{"compound": "Br adatom defect in free-standing monolayer MoSe2 (2H phase)", "method": "hybrid DFT (HSE06)", "remark": "such sites, shapes and spins missed their lab check", "M_tot (spin only, q = +1) [μB]": 0.0, "d(Br–Se) to the nearest neighbour at q = +1 [Å]": 2.32, "Δz of Br above the outermost atomic plane (q = +1) [Å]": 2.16, "Br Bader charge, charge state +1 [e]": -0.12, "M_tot (spin only, q = 0) [μB]": 1, "d(Br–Se) to the nearest neighbour at q = 0 [Å]": 2.72}
{"compound": "amorphous SrTiO3 network", "system": "reaction Ti-O + H2 → Ti-H + H-O of one molecule with one Ti-O bond, at one 1.98 Å bond between the attacked Ti (bonded to 5 O) and the leaving O (bonded to 3 Ti and 1 Sr, at 96°, 107° and 156° to the bond), selected for its low transition state", "method": "transition-state theory on r2SCAN+rVV10", "remark": "not checked against measurements; a learned potential made the glass; other bonds change too; the search is unsure in glasses with a metal; reducing the cations instead may be far more favourable; includes the molecule's move from another atom, where it may react more easily; the attacked bond doesn't fully break; no tunnelling or back reaction", "log₁₀ k (k in s⁻¹, from the reactant complex, 400 °C)": 10.0, "log₁₀ k (k in s⁻¹, from the reactant complex, 900 °C)": 11.1}
{"compound": "cubic Y2O3", "space_group": "Ia-3", "system": "Al on Y's site, charge +1, spin 1/2, on the Y site with 6 O at a mean 2.28 Å, about C1 symmetry, nucleus: Al with 4 O at 1.82 to 1.88 Å, part of the defect, 2.89 Å from the atom with the most spin", "method": "PBEsol on HSE06 geometries", "remark": "the isotropic part lacks core polarization", "²⁷Al Fermi contact coupling A_iso [MHz]": -6.83, "axial part b of the aluminum-27 hyperfine interaction (A∥ = A_iso + 2b) [MHz]": 0.37}
{"compound": "reaction Ni(EtCp)* → Ni* + (EtCp)* on Al-terminated Ni2Al3(10-11)", "method": "RPBE//rev-vdW-DF2", "remark": "the surface itself rearranges; DFT didn't follow the whole path", "E_a from the adsorbed reactant [eV]": 2.00}
{"compound": "trisilylamine adsorbed on hydroxylated hexagonal La2O3(0001), with 10.0 OH per nm²", "system": "coverage 0.83 per nm², intact", "method": "rev-vdW-DF2//r2SCAN+rVV10", "remark": "not checked against measurements; one of several forms of this termination; the surface is metastable, as it has a lower form; a bond of the surface opens", "E_ads (negative for stable adsorption) [eV]": -0.92}
{"compound": "the reaction Ni(tmeda)Cl* + Al(CH3)2Cl2* → Ni(tmeda)(CH3)Cl* + Al(CH3)Cl2* on Al-terminated NiAl(100)", "system": "tmeda: tetramethylethylenediamine", "method": "harmonic transition-state theory on RPBE//rev-vdW-DF2", "remark": "a bond is so stretched that an adsorbate may be little more than its pieces", "log10 of the reverse rate coefficient in s⁻¹ per surface site at 300 °C, for unit coverages of the reacting species": -6.8}
{"compound": "SiH3Cl adsorbate on the NiSi(111) slab with mixed Ni–Si termination and a pre-existing adlayer of 1.7 CH2CHCH2 units per nm²", "system": "simulation cell of 1.16 nm² in the surface plane", "method": "rev-vdW-DF2", "remark": "this method missed its lab check on clean surfaces", "adsorption energy (negative values indicate binding) [eV]": -0.51}
{"compound": "o-HfO2", "space_group": "No. 29", "system": "Sr dopant on a Hf site (Sr_Hf), charge -1, spin 1/2, about C1 symmetry, nucleus: Hf with 7 O at 2.02 to 2.27 Å, 4.0 Å from the atom with the most spin", "method": "hybrid DFT (HSE06)", "remark": "this charge is never the stable one; the electron may be partly the host's own", "∫(ρ↑ − ρ↓) dV over the atom's Voronoi cell [electrons]": 0.009, "p-orbital spin population in the atom's PAW sphere [electrons]": 0.002, "d-projected spin magnetization within the atom's PAW sphere [electrons]": 0.004}
{"compound": "alpha-quartz SiO2", "space_group": "No. 154", "system": "Cu at an interstitial site next to a Sn dopant on a Si site (Cu_i–Sn_Si), q = 0, S = 1/2, approximately C1 symmetry", "method": "r2SCAN on HSE06 geometries", "remark": "this charge is never the stable one", "combined contribution of all copper atoms to the net spin magnetisation [electrons]": 0.03, "combined contribution of all oxygen atoms to the net spin magnetisation [electrons]": 0.52, "combined contribution of all silicon atoms to the net spin magnetisation [electrons]": 0.01, "combined contribution of all tin atoms to the net spin magnetisation [electrons]": 0.44}
{"compound": "Al(CH3)2Cl* → Al(CH3)2* + Cl* on Al-precovered Al/Co-terminated CoAl(110) (14.3 Al/nm²)", "system": "simulation cell of 0.91 nm² in the surface plane", "method": "harmonic transition-state theory on RPBE//rev-vdW-DF2", "remark": "further bonds break past the saddle", "log10 of the reactive uptake coefficient per gas-surface collision at T = 300 °C": 0.0}
{"compound": "α-Al2O3", "space_group": "R-3c", "system": "N on O's site next to Zn on Al's site, charge -1, spin 1/2, about C1 symmetry, nucleus: Al with 1 N at 1.86 Å and 5 O at 1.86 to 2.01 Å, 1.86 Å from the atom with the most spin", "method": "PBEsol on HSE06 geometries", "remark": "the isotropic part lacks core polarization", "²⁷Al Fermi contact coupling A_iso [MHz]": -28.3, "axial part b of the aluminum-27 hyperfine interaction (A∥ = A_iso + 2b) [MHz]": 0.99}
{"compound": "amorphous mixed oxide of indium, gallium and zinc in the atomic proportions 2:3:1", "system": "O atom (bonded to 1 Ga and 2 Zn; 2.81 Å from the defect) at an O vacancy with one H 2.5 Å away (charge -1; as H on metal; the missing O was bonded to 2 Ga and 1 Zn; the metals nearest to the vacant site are Ga at 1.4 Å, Zn at 1.6 Å, Ga at 2.9 Å, Ga at 3.4 Å and Zn at 3.4 Å)", "method": "DFT (r2SCAN)", "remark": "such values missed their lab check; a learned potential made the glass; metals trap two of the electrons, and in HSE06 such forms are almost never as stable as charge +1", "¹⁷O quadrupole coupling constant (C_Q) [MHz]": 5.35, "η (EFG)": 0.32}